First-principles data

[r2SCAN meta-GGA] Zr2TaSi2 (space group P4/mbm): mass density = 7.91 g/cc, energy above the convex hull of competing phases = -12 meV per atom, E_coh per atom = 6.60 eV per atom, N(E_F) = 0.35 per eV per atom
[r2SCAN meta-GGA] rock-salt scandium bismuthide: mass density = 7.75 g/cc, energy above the convex hull of competing phases = 10 meV per atom, N(E_F) = 0.15 per eV per atom
[r2SCAN meta-GGA] tetragonal Cu2YSi2 (space group P4/nmm): mass density = 5.79 g/cc, energy above the convex hull of competing phases = 74 meV per atom, E_coh per atom = 4.81 eV per atom, N(E_F) = 0.32 per eV per atom
[r2SCAN meta-GGA] GdTaO4 (space group P2/c): mass density = 8.81 g/cc, energy above the convex hull of competing phases = -63 meV per atom, E_coh per atom = 7.40 eV per atom
[rev-vdW-DF2] EuGe2-type CaSi2 (space group P-3m1): mass density = 2.52 g/cc, energy above the convex hull of competing phases = 17 meV per atom, N(E_F) = 0.17 per eV per atom; vs measured: CaSi2 (R-3m): density 2.5 g/cm³ (298 K)
[r2SCAN meta-GGA] rhombohedral IrCa3O6 (space group R-3): mass density = 4.92 g/cc, energy above the convex hull of competing phases = -48 meV per atom, E_coh per atom = 5.40 eV per atom
[r2SCAN meta-GGA] ZrTaPt6 (space group P63/mmc): mass density = 18.80 g/cc, energy above the convex hull of competing phases = 31 meV per atom, E_coh per atom = 6.88 eV per atom, N(E_F) = 0.37 per eV per atom
[r2SCAN+U] triclinic Mn3NiNd4O12 (space group P-1): mass density = 7.04 g/cc, energy above the convex hull of competing phases = 3 meV per atom
[r2SCAN meta-GGA] cubic ordered In1.5Ga0.5O3 (space group Ia-3): mass density = 6.91 g/cc, energy above the convex hull of competing phases = 39 meV per atom, E_coh per atom = 4.58 eV per atom
[r2SCAN meta-GGA] TaPdSi (space group Pnma): mass density = 11.70 g/cc, energy above the convex hull of competing phases = 35 meV per atom, E_coh per atom = 6.18 eV per atom, N(E_F) = 0.52 per eV per atom
[optB86b-vdW] rhombohedral GaRhSr2 (space group R3m): mass density = 4.52 g/cc, energy above the convex hull of competing phases = 8 meV per atom, N(E_F) = 0.71 per eV per atom
[r2SCAN meta-GGA] cubic CdZr3O (space group Pm-3m): mass density = 7.40 g/cc, energy above the convex hull of competing phases = 88 meV per atom, E_coh per atom = 5.36 eV per atom, N(E_F) = 0.98 per eV per atom
[r2SCAN meta-GGA] hexagonal AlNiZr (space group P-62m): mass density = 6.18 g/cc, energy above the convex hull of competing phases = -60 meV per atom, E_coh per atom = 5.32 eV per atom, N(E_F) = 0.35 per eV per atom
[r2SCAN meta-GGA] monoclinic CdAg2SiSeS3 (space group Cm): mass density = 4.79 g/cc, energy above the convex hull of competing phases = 25 meV per atom, E_coh per atom = 3.39 eV per atom
[r2SCAN meta-GGA] hexagonal Zr4MgC3 (space group P6_3/mmc), spin polarization neglected: mass density = 5.45 g/cc, E_coh per atom = 6.70 eV per atom, N(E_F) = 0.323 per eV per atom
[r2SCAN meta-GGA] triclinic WTe3O12 (space group P-1): mass density = 6.68 g/cc, energy above the convex hull of competing phases = 12 meV per atom, E_coh per atom = 4.32 eV per atom
[r2SCAN meta-GGA] ε-Ag2V4O11 (space group C2/m): mass density = 4.86 g/cc, energy above the convex hull of competing phases = 4 meV per atom, E_coh per atom = 5.39 eV per atom
[r2SCAN meta-GGA] tetragonal Cu4Tl5S4 (space group I4/m): mass density = 8.22 g/cc, energy above the convex hull of competing phases = 56 meV per atom, E_coh per atom = 3.20 eV per atom, N(E_F) = 0.15 per eV per atom
[r2SCAN meta-GGA] orthorhombic ZrAsTe (space group Immm): mass density = 6.74 g/cc, energy above the convex hull of competing phases = -4 meV per atom, E_coh per atom = 4.63 eV per atom, N(E_F) = 0.12 per eV per atom
[r2SCAN meta-GGA] orthorhombic CdCu2Y2 (space group Cmmm): mass density = 6.53 g/cc, energy above the convex hull of competing phases = -17 meV per atom, E_coh per atom = 3.75 eV per atom, N(E_F) = 0.60 per eV per atom
[r2SCAN meta-GGA] Ti2SnN (space group P63/mmc): mass density = 6.51 g/cc, energy above the convex hull of competing phases = 7 meV per atom, N(E_F) = 0.72 per eV per atom
[r2SCAN meta-GGA] tetragonal BiAc4Te3 (space group I4/mmm): mass density = 8.08 g/cc, energy above the convex hull of competing phases = -3 meV per atom, E_coh per atom = 4.56 eV per atom, N(E_F) = 0.51 per eV per atom
[r2SCAN meta-GGA] tetragonal PdV7 (space group I4/mmm): mass density = 7.20 g/cc, energy above the convex hull of competing phases = 9 meV per atom, E_coh per atom = 4.69 eV per atom, N(E_F) = 0.80 per eV per atom
[r2SCAN meta-GGA] Y3CBi (space group Cmmm): mass density = 6.66 g/cc, energy above the convex hull of competing phases = -4 meV per atom, E_coh per atom = 5.16 eV per atom, N(E_F) = 0.50 per eV per atom